Calculated properties

Crystal & Space group & Method & Result & measured \\
\hline
rhombohedral LaCu3Te3 & R-3, No. 148 & DFT-HSE06 & high-frequency relative permittivity 10.2; index of refraction 3.20; optical birefringence 0.164; optical reflectivity at photon energies below Eg 0.274; electronic polarisability 31.4 Å³ per formula unit & - \\
monoclinic KHTeOF4 & P21, No. 4 & DFT-r2SCAN & high-frequency relative permittivity 2.24; ionic dielectric constant 3.81; index of refraction 1.50; optical birefringence 0.062; optical reflectivity at photon energies below Eg 0.040; electronic polarisability 8.63 Å³ per formula unit & - \\
winstanleyite (TiTe3O8) & - & DFT-HSE06 & high-frequency relative permittivity 4.73; index of refraction 2.18; optical birefringence 0.000; optical reflectivity at photon energies below Eg 0.137; electronic polarisability 22.4 Å³ per formula unit & refractive index = 2.34 (winstanleyite, at 589 nm) \\
trigonal BaZnAsO & P-3m1, No. 164 & DFT-HSE06 & high-frequency relative permittivity 6.80; index of refraction 2.61; optical birefringence 0.436; optical reflectivity at photon energies below Eg 0.199; electronic polarisability 13.7 Å³ per formula unit & - \\